First-principles data

| Crystal | Space group | System | Method | Remark | Result | observed |
|---|---|---|---|---|---|---|
| WSiC2 | No. 186 | - | MACE-MPA-0 (machine-learned potential) | - | lowest zone-center optical phonon frequency (negative if imaginary) 65.53 cm⁻¹ | - |
| ordered PbHf0.5Ti0.5O3 | No. 25 | - | MACE-MPA-0 (machine-learned potential) | - | lowest zone-center optical phonon frequency (negative if imaginary) -48.20 cm⁻¹ | - |
| TiWTe8 | No. 89 | - | PET-OMat-S (machine-learned potential) | - | lowest zone-center optical phonon frequency (negative if imaginary) 64.44 cm⁻¹ | - |
| ordered GaTe0.5Se0.5 | No. 160 | -2.4% biaxial strain parallel to (0001) | DFT-LDA | - | lowest zone-center optical phonon frequency (negative if imaginary) 52.03 cm⁻¹ | - |
| rock-salt LiCl | - | -1% biaxial strain parallel to (001) | r²SCAN+D3(BJ) | doubtful | lowest zone-center optical phonon frequency (negative if imaginary) 248.4 cm⁻¹ | - |
| PbGeO2Te | No. 107 | - | MACE-MPA-0 (machine-learned potential) | - | lowest zone-center optical phonon frequency (negative if imaginary) 38.07 cm⁻¹ | - |
| wurtzite InN | P63mc | - | DFT (PBEsol) | - | lowest zone-center optical phonon frequency (negative if imaginary) 82.54 cm⁻¹ | - |
| zircon-type ZrSiO4 | - | - | r2SCAN meta-GGA | - | lowest zone-center optical phonon frequency (negative if imaginary) 138.7 cm⁻¹; relative permittivity εr (electronic contribution, averaged over directions) 3.877; polarization-averaged long-wavelength refractive index 1.969; linear birefringence (e-ray index minus o-ray index) 0.052 | electronic permittivity 3.84 (zircon, above 10^12 Hz), refractive index 1.923 (zircon, white light), size of the birefringence 0.059 (zircon, at 589 nm, high type) |
| YTaO4 | P2/c | - | DFT-LDA | - | lowest zone-center optical phonon frequency (negative if imaginary) 124.2 cm⁻¹ | - |
| ordered In0.5Ga0.5N | No. 156 | +2.4% strain along [0001], no Poisson relaxation | GFN1-xTB (tight binding) | - | lowest zone-center optical phonon frequency (negative if imaginary) 80.78 cm⁻¹ | - |
| InVO4 | No. 88 | - | DFT (PBEsol) | - | lowest zone-center optical phonon frequency (negative if imaginary) 128.2 cm⁻¹; relative permittivity εr (electronic contribution, averaged over directions) 5.956; polarization-averaged long-wavelength refractive index 2.441 | - |
| B4P2AsSb | No. 25 | - | r2SCAN meta-GGA | - | lowest zone-center optical phonon frequency (negative if imaginary) 141.9 cm⁻¹ | - |